{"compound": "Cs2GeCl2Br2", "space_group": "I4/mmm, no. 139", "method": "r²SCAN", "hole mass (harmonic mean over directions) [m_e]": 0.263}
{"compound": "AgCuCdSiSe4", "space_group": "I-4, no. 82", "system": "ε_[110] = +2.4%, uniaxial", "method": "r²SCAN", "energy relative to the unstrained cell [meV/atom]": 2.458, "uniaxial stress, positive in tension [GPa]": 1.371}
{"compound": "TaNbCo6", "space_group": "P4/mmm, no. 123", "method": "HSE06", "calculated band gap [eV]": 0.00}
{"compound": "TiMoGe", "space_group": "Pmm2, no. 25", "method": "SevenNet-0 (machine-learned potential)", "energy of formation [eV per atom]": -0.51}
{"compound": "Ba2CaB2Se4S2", "space_group": "P-1, no. 2", "method": "SevenNet-l3i5+D3(BJ) (machine-learned potential)", "energy of formation [eV per atom]": -1.31}
{"compound": "NaLi3Sr2Te4", "space_group": "Cm", "method": "PBEsol", "volume [Å³ per atom]": 29.3}
{"compound": "NaInO2", "space_group": "P6_3/mmc, no. 194", "method": "PBEsol", "remark": "doubtful: two programs disagree under PBEsol", "birefringence (extraordinary less ordinary index)": -0.248}
{"compound": "LaPtSi", "space_group": "I41md", "system": "-1% biaxial strain in the (001) plane", "method": "LDA", "calculated band gap [eV]": 0.00, "expt.": "unstrained LaPtSi (tI12, I41md): band gap = 0 eV (a metal, no gap)"}